Computed values

Crystal	Symmetry	Case	Method	Specific surface energy [J m-2]
Li2RuAl	F-43m	(111) surface	DFT (r2SCAN)	1.12
Pt3AgSn6	I4/mmm	(110) slab	DFT (r2SCAN)	0.61
YAc8Sc7O24	P-1	(1-10) slab	DFT (r2SCAN)	1.21
Ba4TiBi4	C2/c	(20-1) surface	r²SCAN+rVV10	0.56
NbP	I41md	(107) slab	DFT (r2SCAN)	2.40
NaNb3N4	P-3m1	(01-13) slab	DFT (r2SCAN)	1.30
Ta2Mn2SiP	Pmc21	(102) slab	r²SCAN+rVV10	2.42
Ti3AuGa2C2	P63/mmc	(0001) slab	DFT (r2SCAN)	1.15